First-principles data

[r2SCAN] Ba2 Bi1 Pt4 Sn3 in P-4m2: mean density of states in a window of roughly ±0.2 eV centred on EF = 0.509 states/eV per atom